Computed values

PdMnS2 [No. 166], (10-10) surface plane, film 5.4 angstroms in thickness / PBEsol / magnetic moment 0.5 μ_B/atom
Zn5Co6Hf, slab model of the (010) surface, thickness ≈ 12 Å, indexed as {110} in the underlying cubic cell, Li substituted for the outermost Zn / N12 (remark: doubtful) / magnetic moment 0.3 μ_B/atom
IrFe3, slab model of the (100) surface, film thickness ca. 8 Å, {0001} surface in the underlying hexagonal setting, Mn substitution at the outermost Fe positions / HSE06 / magnetic moment 2.8 μ_B/atom
Co5Si [No. 123] / HSE06 (remark: doubtful: the cells may be in different spin or electronic states, so their differences needn't come from the stated change) / magnetic moment 1.3 μ_B/atom
SmNi4Sn2 [I4/mcm] / PBEsol / magnetic moment 0.8 μ_B/atom
CrSb3SeS7 [R3m] / vdW-DF-C09 / magnetic moment 0.1 μ_B/atom
TaFeGe [P-62m], (10-10) surface, 5.4 Å film / r2SCAN / magnetic moment 0.8 μ_B/atom
Fe7MnB8 [No. 8] / PBEsol / magnetic moment 0.6 μ_B/atom
Heusler InCu2Ce, (110) surface plane, film 4.7 angstroms in thickness / LDA+SOC / magnetic moment 0.2 μ_B/atom
BaCoTaO5 [C2/c], (110) surface, 10.6 Å film / vdW-DF-C09 / magnetic moment 0.5 μ_B/atom
BaMn2Bi2 [I4/mmm], (101) surface, 12.9 Å film / HSEsol (remark: not the ground state) / magnetic moment 1.7 μ_B/atom
ScCeSi [No. 139], (001) surface plane, film 7.8 angstroms in thickness / r2SCAN / magnetic moment 0.7 μ_B/atom